monoclinic HfO2 (P21/c), N on O's site next to Sr on Hf's site, charge +2, spin 1/2, on the O site with 3 Hf at a mean 2.08 Å, about C1 symmetry, nucleus: Hf with 7 O at 2.05 to 2.25 Å and 1 N at 2.91 Å, 2.91 Å from the atom with the most spin by PBEsol on HSE06 geometries -> spin density integrated over the atom's Voronoi cell 0.009 electrons
4H-carborundum (P6<sub>3</sub>mc, No. 186), Si-on-C antisite defect paired with the C self-interstitial, 4H polytype, charge +1, spin 1/2, on the quasi-cubic site of C, about Cs symmetry, nucleus: Si with 4 C at 1.85 to 1.88 Å, 2.76 Å from the atom with the most spin, mean of 2 alike by HSE06 (remark: this charge is never the stable one) -> spin density integrated over the atom's Voronoi cell 0.040 electrons, l = 0 projected spin population in the atom's PAW sphere 0.010 electrons, p-projected spin magnetization within the atom's PAW sphere 0.024 electrons, d-projected spin magnetization within the atom's PAW sphere 0.003 electrons
diamond cubic elemental silicon (Fd-3m, No. 227), substitutional Au paired with a Na interstitial, charge +1, spin 1/2, about Cs symmetry, nucleus: Si with 4 Si at 2.35 to 2.44 Å and 1 Na at 2.79 Å, 4.55 Å from the atom with the most spin, mean of 2 alike by r2SCAN on HSE06 geometries (remark: the ground state is unsure) -> spin density integrated over the atom's Voronoi cell 0.021 electrons
HfSiO4 (I41/amd), Si on Hf's site next to Si on Hf's site, charge +2, spin 1, about C1 symmetry, nucleus: Hf with 8 O at 2.08 to 2.33 Å, 4.01 Å from the atom with the most spin by DD-PBE0 on HSE06 geometries -> spin density integrated over the atom's Voronoi cell -0.010 electrons
ordered Hf<sub>0.5</sub>Zr<sub>0.5</sub>O<sub>2</sub> (Pc, No. 7), Al incorporated on the Hf sublattice paired with La incorporated on the Zr sublattice, polar orthorhombic phase, Hf and Zr in alternate (001) planes, charge -1, spin 1/2, about C1 symmetry, nucleus: Hf with 7 O at 2.02 to 2.35 Å, 3.65 Å from the atom with the most spin by HSE06 (remark: this charge is never the stable one) -> spin density integrated over the atom's Voronoi cell -0.001 electrons, d-projected spin magnetization within the atom's PAW sphere -0.002 electrons
monoclinic zirconium(IV) oxide (P2<sub>1</sub>/c, No. 14), Os incorporated on the Zr sublattice, charge +2, spin 1, about C1 symmetry, nucleus: Zr with 7 O at 2.04 to 2.27 Å, 3.46 Å from the atom with the most spin by HSE06 -> spin density integrated over the atom's Voronoi cell 0.004 electrons, l = 0 projected spin population in the atom's PAW sphere 0.002 electrons, p-projected spin magnetization within the atom's PAW sphere 0.001 electrons, d-projected spin magnetization within the atom's PAW sphere 0.001 electrons